r2SCAN run on (110)-oriented aluminum with 2.2 × 10¹⁴ chlorine atoms/cm² added to its bare surface, recoil ejection of Cl from the surface, 0.90 nm² slab at 0 K, outermost Cl launched along the outward normal, 1 bond to substrate Al finished: Cl–Al bond length to the surface before the recoil = 2.14 Å, Bader charge on the kicked Cl atom before the kick = -0.82 e, pre-recoil average Bader net charge of the aluminum atoms bonded to it = 0.74 e